Calculated properties

reaction Ir(Cp)* + O* → Ir(cyclo[CCHCHCHCH])* + OH* on Ir(111); harmonic transition-state theory on rev-vdW-DF2 (remark: this method missed its lab check on barriers; an adsorbate's ring lies on the surface, and has nearly left its metal); log10 of the reverse rate coefficient in s⁻¹ per surface site at 300 °C, for unit coverages of the reacting species 5.8
the reaction CH3* → CH2* + H* on Si-terminated Mo3Si(110) precovered with 7.4 CH3 per nm², 1.35 nm² cell; harmonic transition-state theory on optB88-vdW//rev-vdW-DF2 (remark: the same calculation in rev-vdW-DF2 missed its lab check on clean surfaces' barriers; the layer rearranges into a lower form than its reference; the layer has a lower arrangement that the search missed; the barrier may be too high, as the path starts above the reactants' lowest state); log10 of the reverse rate coefficient in s⁻¹ per surface site at 300 °C, for unit coverages of the reacting species 7.1
splitting of surface-bound CH3CH2OH into surface-bound CH3CHOH and H on the ruthenium (0001) surface already carrying 1.9 cyclopentadienyl ligands per square nanometer, supercell area of 1.59 nm²; harmonic transition-state theory on RPBE//rev-vdW-DF2; log10 of the reverse rate coefficient in s⁻¹ per surface site at 300 °C, for unit coverages of the reacting species 6.3
reaction HCl* + O* → OH* + Cl* on Al-terminated θ-CuAl2(001) precovered with 13.7 O per nm², supercell area of 1.46 nm²; harmonic transition-state theory on r2SCAN+rVV10//rev-vdW-DF2 (remark: the same calculation in rev-vdW-DF2 missed its lab check on clean surfaces' barriers; the surface itself rearranges; the layer rearranges into a lower form than its reference; the layer has a lower arrangement that the search missed; the saddle has no imaginary mode on a rigid slab; the layer rearranges into a higher form than its reference, and a lower one may exist; may include a further rebuilding of the surface; may be too fast, as any rise to the separated fragments isn't counted); log10 of the reverse rate coefficient in s⁻¹ per surface site at 300 °C, for unit coverages of the reacting species -5.3
the reaction cyclo[C(CH2CH3)(SiI3)CHCHCHCH]* → cyclo[C(CH2CH3)(SiI2)CHCHCHCH]* + I* on Co/Si-terminated CoSi2(110); harmonic transition-state theory on RPBE//rev-vdW-DF2 (remark: further bonds break past the saddle); log10 of the reverse rate coefficient in s⁻¹ per surface site at 300 °C, for unit coverages of the reacting species 3.4; log10 of the reaction probability per gas-surface collision at 300 °C -10.4
decomposition of surface-bound CH3OH to surface-bound CH2OH and H on Mo(110) with 10.7 coadsorbed O atoms per nm², supercell area of 1.12 nm²; harmonic transition-state theory on RPBE//rev-vdW-DF2 (remark: the layer rearranges into a lower form than its reference; the layer has a lower arrangement that the search missed); log10 of the reverse rate coefficient in s⁻¹ per surface site at 300 °C, for unit coverages of the reacting species 4.3